gaseous Y(vinyl)Cl2 by PBE0-D3(BJ) → coordination bond length Y-C, central atom to ligand 2.265 Å, coordination bond length Y-Cl, central atom to ligand 2.453 Å, IAO partial charge of the central Y atom 1.27 e, q_Bader(Y), central atom 2.10 e
ligand-exchange pathway from YCl₃ + Al(CH₃)₃ to Y(CH₃)Cl₂ + Al(CH₃)₂Cl in the gas phase by ωB97X-D3(BJ) → d(Y–C) of the new bond in the first product 2.31 Å, Y–C Mayer bond order in the first product (new bond) 0.97, Hirshfeld partial charge on the Y atom of the first product 0.90 e, Al–Cl internuclear separation for the new bond in the second-listed product 2.11 Å, Mayer bond order of the second product's new aluminum–chlorine bond 1.14, Hirshfeld charge on Al in the second product 0.58 e
gaseous Y(tBu)3 by PBE0-D3(BJ) → coordination bond length Y-C, central atom to ligand 2.335 Å, IAO partial charge of the central Y atom 1.13 e, q_Bader(Y), central atom 1.90 e